When a Ga atom (bonded to 4 O; 4.00 Å from the defect) at an O vacancy (charge 0; the missing O was bonded to 3 Ga; nearest metals Ga at 1.2 Å, Ga at 1.9 Å, Ga at 2.5 Å, Ga at 3.3 Å and Ga at 3.4 Å) in amorphous Ga2O3 is calculated with LAK on r2SCAN geometries (remark: such values missed their lab check; a learned potential made the glass; includes a lasting rearrangement of the glass), the C_Q (e²qQ/h) of ⁷¹Ga is -19.6 MHz.
We ran rev-vdW-DF2 on an adlayer of CHC on Si-terminated C54-TiSi2(111) (1.36 nm² cell) (remark: not checked against measurements; the surface itself rearranges) and found that its adlayer formation energy per adsorbate at 4.4/nm², with gaseous CH₄ and H₂ as reference states is 2.91 eV, its adlayer formation energy per adsorbate at 5.9/nm², with gaseous CH₄ and H₂ as reference states is 2.90 eV, its adlayer formation energy per adsorbate at 7.3/nm², with gaseous CH₄ and H₂ as reference states is 3.00 eV, its adlayer formation energy per adsorbate at 8.8/nm², with gaseous CH₄ and H₂ as reference states is 3.13 eV and its adlayer formation energy per adsorbate at 11.7/nm², with gaseous CH₄ and H₂ as reference states is 3.33 eV.
We ran PBEsol on the solute Si on the (100) surface of Cu in Fm-3m (unreconstructed, with the step along [011], on the vicinal (9 -1 1) surface with terraces 11.4 Å wide, one Si per 7.6 Å of step, relative to Si in place of a top-layer Cu atom in the terrace's middle) (remark: not checked against measurements) and found that its site energy for substitution of a step-edge Cu atom is -0.12 eV, its substitutional site energy at a surface-layer Cu position at the step bottom is 0.01 eV, its energy of the adatom site at the step, with the extra Cu atom at its bulk chemical potential is 0.26 eV and its E_site (solute adatom on the terrace, μ_Cu = E_bulk per atom) is 0.64 eV.
When SnO₂ (tetragonal, P42/mnm) with 3.12% Nb occupancy of the Sn site (8.6×10²⁰ cm⁻³) (periodic array of neutral dopants, at the undoped r2SCAN lattice, no spin-orbit coupling) is calculated with TASK on r2SCAN geometries (remark: not checked against measurements; dopant states pin the Fermi level, so the carrier count is an estimate), the band velocity relative to the undoped band's (corrected for the array's band folding, conduction band, at the level that 0.5 electrons per dopant would reach) is 0.98, the spectral weight kept by the unfolded band (conduction band, at the level that 0.5 electrons per dopant would reach) is 96 %, the share of the band on Nb (conduction band, at the level that 0.5 electrons per dopant would reach) is 0.3 % and the share of the band on the replaced atom before doping (conduction band, at the level that 0.5 electrons per dopant would reach) is 1.8 %.
When CH2OH adsorbed on Ru(0001) is calculated with rev-vdW-DF2 (remark: this method missed its lab check), the ΔEf (vs. CH₄(g), H₂O(g), H₂(g)) is 0.78 eV.
When the gas-phase reaction Ga(nacnac)3 → Ga(nacnac)2 + nacnac (nacnac: N,N'-dimethyl-2,4-pentanediiminato) is calculated with PBE0-D3(BJ), the Ga-N bond distance to the departing ligand in the reactant complex is 2.104 angstrom, the total Wiberg-Mayer bond order to the leaving ligand is 0.96, the atoms-in-molecules (AIM) charge on the leaving ligand in the reactant is -0.62 e and the unrelaxed electronic dissociation energy is 420 kJ/mol.
We ran HSE06+rVV10 on r2SCAN+rVV10 geometries on one Fe atom on free-standing monolayer 1H-MoS2 with O in place of both S atoms of one column (where it lands, in a periodic sheet of 81 atoms) and found that its HOMO energy relative to the vacuum level on the atom's side is -4.75 eV and its lowest unoccupied molecular orbital (LUMO) energy with respect to the vacuum on the atom's side of the sheet is -4.06 eV.
When Li in an interstitial position in gallium(III) nitride (GaN) (charge +1, no free-carrier scattering, 1e20 defects/cm³) is calculated with PBEsol (partly with r2SCAN force constants) + T-matrix and Boltzmann transport (remark: the same calculation in r2SCAN missed its lab check on dopants that give free carriers; the defect's scattering is probably a little low), the average phonon-defect scattering rate at 1 THz due to force-constant changes only is 0.022 ns⁻¹, the average phonon-defect scattering rate at 1.5 THz due to force-constant changes only is 0.12 ns⁻¹, the average phonon-defect scattering rate at 2 THz due to force-constant changes only is 0.40 ns⁻¹, the average phonon-defect scattering rate at 3 THz due to force-constant changes only is 2.6 ns⁻¹, the average phonon-defect scattering rate at 4 THz due to force-constant changes only is 20 ns⁻¹ and the average phonon-defect scattering rate at 6 THz due to force-constant changes only is 52 ns⁻¹.
When the reaction Cl* + B2H6 → H* + B2H5Cl on Si0.5Ge0.5(100)-(2×1), with one Cl on each dimer atom (1.22 nm² cell) is calculated with rev-vdW-DF2//r2SCAN+rVV10 (remark: r2SCAN+rVV10 missed its lab check on barriers; a lower path may exist; one random arrangement of the alloy), the energy barrier with respect to the adsorbed state is 1.62 eV and the apparent barrier (transition state vs. separated reactants) is 1.45 eV.
When the reaction MoH(Cp)* → Mo(Cp)* + H* on Si-terminated tetragonal MoSi2(112) is calculated with harmonic transition-state theory on rev-vdW-DF2 (remark: this method missed its lab check on barriers), the log10 of the forward rate constant in s⁻¹ at 200 °C is 12.6, the log10 of the forward rate constant in s⁻¹ at 300 °C is 12.7, the log10 of the forward rate constant in s⁻¹ at 400 °C is 12.8 and the log₁₀(k_−1/s⁻¹), reverse step, per site with θ = 1 for each reacting adsorbate, T = 300 °C is 5.7.
When an ordered monolayer of the aminosilane C12H29NSi (O-H* + R-SiMe2(NMe2) → O-SiMe2R* + HNMe2, R = octyl) on hydroxylated α-Al₂O₃(0001) (15.3 bridging OH/nm²) (2.56 molecules per nm², 2 per cell) is calculated with rev-vdW-DF2 (remark: this kind of calculation missed its lab check; such tilts were far too large), the average chain tilt angle with respect to the surface normal is 36 deg.
We ran r2SCAN on a Zr-site vacancy in ZrAl in Cmcm (remark: not checked against measurements; its lowest form is Al vacancy plus Al on Zr's site; uses lower magnetic states in which it wasn't relaxed) and found that its activation volume of migration along the c axis is 8.8 Å³, its ν* (Vineyard), ∥ c is 1.1 THz and its absolute value of the imaginary vibrational frequency at the transition state for the jump along the c axis is 2.0 THz.